Computed values

Crystal & Case & Functional & r$_{min}$(Re–Rh) measured from the solute [Å] & QTAIM charge of the Re solute [e] & Re solute Voronoi volume [Å3] \\
\hline
Re at the Σ5 (001) twist grain boundary in fcc Rh & most stable site, one solute atom per 0.72 nm² & r2SCAN meta-GGA & 2.60 & 0.67 & 13.4 \\